Simulation summary

According to PBE0-D3(BJ)//ωB97X-D3(BJ), the gas-phase proton-transfer reaction Ta(CH₃)₃Cl₂ + PH₃ → Ta(CH₃)₂(PH₂)Cl₂ + CH₄ (remark: the same calculation in ωB97M-V missed its lab check on transition metals' reaction enthalpies) has a molar reaction enthalpy ΔrH at T = 298 K of -50.4 kJ mol⁻¹.
According to DFT-r2SCAN, a Zn atom (bonded to 4 O; to 5 O without the defect; 2.35 Å from the defect) at an O vacancy (charge 0; the missing O was bonded to 2 Ga and 2 Zn; nearest metals Ga at 1.2 Å, Ga at 1.6 Å, Zn at 2.4 Å, Zn at 2.4 Å and Zn at 3.4 Å) in amorphous Ga-Zn-O with Ga:Zn = 1:1 (remark: such values missed their lab check; a learned potential made the glass) has a nuclear quadrupole coupling constant C_Q of ⁶⁷Zn of 16.1 MHz and a ηQ of 0.18.